With r²SCAN, we obtain for the 9 non-hydroxyl O atoms (those within 4 Å of the defect) at interstitial H (charge +1; as a hydroxyl; nearest metals Ga at 2.4 Å, In at 2.7 Å, Ga at 3.3 Å, Zn at 3.5 Å and Ga at 3.7 Å) in a-InGaZnO$_{4}$ (low density, 4.75 g/cc) (remark: not checked against measurements; a learned potential made the glass; without the cell's charged background, about 0.2 eV higher per unit of positive charge) a site-averaged initial-state O 1s CLBE shift relative to the same sites without the defect of 0.16 eV.